Computed values

Calculations on CaAu₆Al [No. 123] with DFT-r2SCAN yield a 400–700 nm absorption cross section per volume of a sphere in water in the small-particle limit of 28 μm²/μm³ and a 700–1350 nm absorption cross section per volume of a sphere in water in the small-particle limit of 3.0 μm²/μm³.
Calculations on Sr₃Pt₂ [No. 148] with DFT-r2SCAN yield a 400–700 nm absorption cross section per volume of a sphere in water in the small-particle limit of 24 μm²/μm³ and a 700–1350 nm absorption cross section per volume of a sphere in water in the small-particle limit of 9.3 μm²/μm³.
Calculations on Laves phase U₂Fe₃Ge [No. 194] with DFT-r2SCAN yield a 400–700 nm absorption cross section per volume of a sphere in water in the small-particle limit of 11 μm²/μm³ and a 700–1350 nm absorption cross section per volume of a sphere in water in the small-particle limit of 3.1 μm²/μm³.
With DFT-r2SCAN, we obtain for Ba₂Zn₃Ga₄Ge [No. 115] a 400–700 nm absorption cross section per volume of a sphere in water in the small-particle limit of 14 μm²/μm³ and a 700–1350 nm absorption cross section per volume of a sphere in water in the small-particle limit of 5.9 μm²/μm³.
With DFT-r2SCAN, we obtain for Ca2In8Bi [P4/mmm] a 400–700 nm absorption cross section per volume of a sphere in water in the small-particle limit of 11 μm²/μm³ and a 700–1350 nm absorption cross section per volume of a sphere in water in the small-particle limit of 2.4 μm²/μm³.
Calculations on WPd₄Pt₄ [No. 139] with DFT-r2SCAN yield a 400–700 nm absorption cross section per volume of a sphere in water in the small-particle limit of 8.5 μm²/μm³ and a 700–1350 nm absorption cross section per volume of a sphere in water in the small-particle limit of 2.6 μm²/μm³.
With DFT-r2SCAN, we obtain for ScIr₂PdB [No. 123] a 400–700 nm absorption cross section per volume of a sphere in water in the small-particle limit of 10 μm²/μm³ and a 700–1350 nm absorption cross section per volume of a sphere in water in the small-particle limit of 3.8 μm²/μm³.
Calculations on Pt3CuAg2 [P-3m1] with DFT-r2SCAN yield a 400–700 nm absorption cross section per volume of a sphere in water in the small-particle limit of 20 μm²/μm³ and a 700–1350 nm absorption cross section per volume of a sphere in water in the small-particle limit of 3.7 μm²/μm³.
With DFT-r2SCAN, we obtain for Ti₃Co₂Pt [No. 123] a 400–700 nm absorption cross section per volume of a sphere in water in the small-particle limit of 9.7 μm²/μm³ and a 700–1350 nm absorption cross section per volume of a sphere in water in the small-particle limit of 7.1 μm²/μm³.
With DFT-r2SCAN, we obtain for Sr₂Pd₅Ga₅ [No. 47] a 400–700 nm absorption cross section per volume of a sphere in water in the small-particle limit of 28 μm²/μm³ and a 700–1350 nm absorption cross section per volume of a sphere in water in the small-particle limit of 5.0 μm²/μm³.
With DFT-r2SCAN, we obtain for Sr₂Pd₄Zn₃Ge [No. 115] a 400–700 nm absorption cross section per volume of a sphere in water in the small-particle limit of 29 μm²/μm³ and a 700–1350 nm absorption cross section per volume of a sphere in water in the small-particle limit of 4.8 μm²/μm³.
Calculations on Sc4Cu2ZnGa [R-3m] with DFT-r2SCAN yield a 400–700 nm absorption cross section per volume of a sphere in water in the small-particle limit of 18 μm²/μm³ and a 700–1350 nm absorption cross section per volume of a sphere in water in the small-particle limit of 10 μm²/μm³.